First-principles data

Formula & Symmetry & Case & Method & Remark & Result \\
\hline
Rh$_{3}$Co$_{4}$ & #160 & Ru$_{Co}$ (site 3 of 4), 25% Ru & MS-B86bl & - & density of states within about 0.4 eV of the Fermi energy 1.224 states/eV per atom; spin polarization P close to the Fermi level -17.16 %; M$_{tot}$ per cell 7.299 μ_B; highest spin moment of any atom 2.068 μ_B \\
MgZnTe$_{2}$ & #122 & (110)-oriented surface, 11.1 Å film & PBEsol+D3(BJ) & - & conduction band minimum below the vacuum level 3.49 eV \\
Sn$_{2}$SiGeS$_{4}$Se$_{4}$ & #2 & - & HSE06+D3 & - & D$_{calc}$ 4.649 g/cm³; mean distance to the closest neighbouring atom 2.442 angstrom; lattice parameter a 7.125 angstrom; b-axis lattice constant 7.144 angstrom; lattice parameter c 7.169 angstrom; average distance from Ge to its 6 nearest neighbors 2.491 angstrom \\
MgScNiCu & #216 & (110)-oriented surface, 8.8 Å film & HSEsol & - & theoretical bandgap energy 0.00 eV \\
Al2Se5 & C2/m & sheet, 4 layers & r²SCAN & - & ionization energy 5.50 eV \\
Mo$_{2}$Ru$_{3}$Ni & #156 & (11$\bar{2}$0)-oriented surface, 8.1 Å film & vdW-DF3-opt1 & doubtful: it includes the strain energy of another functional's geometry & surface energy γ 3.02 J m⁻² \\
La$_{5}$PSe$_{4}$ & #139 & Se$_{i}^{0}$, 30-atom cell & r²SCAN & - & displacement d$_{max}$ of the most displaced host atom 2.713 angstrom \\
Sr$_{2}$ZnNBi & #11 & (010)-oriented surface, 4.2 Å film & r²SCAN & - & surface energy γ 0.62 J m⁻² \\
Pb$_{4}$SnS$_{4}$Se & #44 & - & HSE06 & - & theoretical bandgap energy 0.53 eV \\
MgLuAlO$_{4}$ & #160 & - & BEEF-vdW & - & conduction-band effective mass 0.39 m_e \\
Ta$_{5}$Mo$_{3}$ & #123 & V$_{Mo}^{0}$ (site 1 of 2), 32-atom cell & rMS-RPBEl & - & density of states within about 0.4 eV of the Fermi energy 0.855 states/eV per atom \\
Zr$_{2}$Ta$_{2}$Rh & #139 & (110)-oriented surface, 7.0 Å film & BEEF-vdW & doubtful: it includes the strain energy of another functional's geometry & surface energy γ 2.12 J m⁻² \\
ZrIr$_{2}$Cu & #123 & V$_{Zr}^{0}$, 32-atom cell & r2SCAN+SOC & - & density of states within about 0.4 eV of the Fermi energy 0.777 states/eV per atom \\
CaCu$_{2}$O$_{3}$ & #59 & Ni$_{Ca}$, 1 in 8 & r²SCAN & doubtful: the cells may be in different spin or electronic states, so their differences needn't come from the stated change & density of states within about 0.4 eV of the Fermi energy 0.187 states/eV per atom \\
InSiTe$_{3}$ & #162 & W$_{Si}$, 1 in 6 & vdW-DF3-opt1 & - & theoretical ε(lowest unoccupied) − ε(highest occupied) 0.000 eV \\
TaCoCuAl & #99 & (110)-oriented surface, 4.0 Å film & GGA-PBEsol & - & density of states within about 0.2 eV of the Fermi energy 0.930 states/eV per atom \\